At the HSE03 level, the Al1 As1 Ga2 Te3(010) surface (Cm, No. 8) (4.1 Å slab) shows a theoretical direct gap E_g,dir of 2.445 eV.
At the WC level, a (110) film of CsSnS3 (about 7 Å thick, with Te for the outermost S) shows a theoretical direct gap E_g,dir of 1.584 eV.
According to r²SCAN, the Al1 Bi1 Te3(010) surface (P2_1/m, No. 11) (16.6 Å slab) has a theoretical direct gap E_g,dir of 1.209 eV.
According to vdW-DF2, Cd3HgS3Se (Cm) has a theoretical direct gap E_g,dir of 0.278 eV.
At the HSEsol level, AgAlSe2 (P42/m) shows a theoretical direct gap E_g,dir of 3.623 eV. When AgAlSe2 (chalcopyrite, I-42d) is measured, the band gap is 2.55 eV.
According to HSE06+D3, a sheet of NbS2H (R3m) (1 layer) has a theoretical direct gap E_g,dir of 3.652 eV.
According to HSEsol, the (110) surface of BeTlCl3 (C2/m) (13.5 Å film) has a theoretical direct gap E_g,dir of 5.401 eV.
At the r2SCAN+SOC level, the Ba2 O6 Se1 Sr1(110) surface (Fm-3m, No. 225) (8.8 Å slab) shows a theoretical direct gap E_g,dir of 2.202 eV.
According to DFT-LDA, the (11-20) surface of RbScS2 (R-3m) (11.4 Å film) has a theoretical direct gap E_g,dir of 1.704 eV.
According to HSE, the (11-20) surface of Na3LaCl6 (R-3) (7.0 Å film) has a theoretical direct gap E_g,dir of 6.236 eV.
According to HSE, the Ga1 O4 Ta1(110) surface (C2/m, No. 12) (3.6 Å slab) has a theoretical direct gap E_g,dir of 5.492 eV.
According to HSE, the Ag1 La1 Se1 Te1(11-20) surface (R-3m, No. 166) (7.1 Å slab) has a theoretical direct gap E_g,dir of 2.089 eV.